First-principles data

Formula, Symmetry, Case, Method, Remark, Result
MgZnS2, #62, -, PBEsol+D3(BJ), -, calculated band-gap energy 2.31 eV
BaZn3Ga, I4mm, "neutral Ga vacancy, 25-atom cell", OFR2, -, DOS near EF (about ±0.4 eV) 0.495 states/eV per atom
chalcopyrite CuAlSe2, -, "arsenic at the copper position, 1 in every 10 substituted", SCAN+rVV10, doubtful: it includes the strain energy of another functional's geometry, substitutional energy 2.52 eV
CuGaSiSe4, #82, "neutral copper monovacancy, 35-atom supercell", LDA, -, calculated largest eigenvalue gap in the neighborhood of the Fermi level 1.532 eV; calculated electronic gap between occupied and empty levels 0.000 eV
Zr2Sn2S7Se, #6, -, rVV10, -, calculated band-gap energy 0.00 eV
hexagonal InGaO3, #194, "molybdenum at the indium position, 1 in every 6 substituted", PBEsol, "doubtful: the moment doesn't fit the electron count, so bands are partly filled on this k-mesh", total magnetic moment per cell 2.764 μB; maximum spin magnetic moment on a single atom 1.483 μB
RuB, #187, "(11-20) facet, film 7.1 angstroms in thickness", optPBE-vdW, -, specific surface energy 3.08 J m-2
Ag2InGaSeTe3, P1, -, PBEsol+D3(BJ), doubtful: it includes the strain energy of another functional's geometry, heat of formation -0.15 eV per atom
BaSbP2, #12, -, WC, -, DOS near EF (about ±0.4 eV) 0.138 states/eV per atom
Ca3NbVO8, #8, -, MVS, -, hole conductivity effective mass (directional harmonic mean) 2.537 m_e
RbCrI3, #2, "neutral chromium monovacancy (site 2 of 2), relative to the pure elements, supercell of 30 atoms", r2SCAN, doubtful: it includes the strain energy of another functional's geometry, formation enthalpy 0.23 eV
Ca8AuBi5, #82, "neutral bismuth monovacancy (site 1 of 2), 28-atom supercell", optB86b-vdW, doubtful, total magnetic moment per cell 0.286 μB; maximum spin magnetic moment on a single atom 0.013 μB